formula	space group	system	method	remark	result
TiPdZn2	Imm2	-	hybrid DFT (HSE06)	-	density of states N(E) averaged over approximately EF ± 0.4 eV 0.384 states/eV per atom
BaCaBiTaO6	R3	-	r²SCAN+D3(BJ)	doubtful	CBM effective mass 1.13 m_e
MgHgZnTe3	P2	-	PET-OMat-S (machine-learned potential)	-	highest Γ-point phonon frequency of the simulation cell 253.9 1/cm
aluminum monoxycarbide (Al2CO)	P-4m2	+1% biaxial strain in the (001) plane	PET-OMAD-S (machine-learned potential)	-	total energy per atom referenced to zero strain 0.770 meV/atom; average in-plane stress (tensile positive) 1.295 GPa
Ga4BP4Sb	R3m	at 6 GPa	DFT (r2SCAN)	without LO-TO splitting	maximum zone-center phonon frequency (no LO-TO splitting) 587 1/cm
In2AlSb3	P3m1	-	SG4	-	cell volume per atom 33 Å³/atom
FeAuF6	R-3	on the lattice of RuAuF6	r²SCAN+rVV10	-	maximum local spin moment 3.993 μB
AlBN2	R3m	-	rSCAN	-	calculated energy band gap 3.5 eV
Rh2NiCu4	I4/mmm	-	hybrid DFT (HSE06)	doubtful: the cell isn't fully relaxed	calculated energy band gap 0.0 eV
SnGe4Si	Imm2	at 3 GPa	optB88-vdW	-	lowest ω_opt(Γ) (< 0 if imaginary) 56.20 1/cm
ordered BaSb1.5As0.5Bi	P1	-	PET-OMat-S (machine-learned potential)	-	heat of formation -0.4 eV per atom
HgF	I4/mmm	-	B1WC	-	calculated lowest direct band-gap energy E_dir 3.579 eV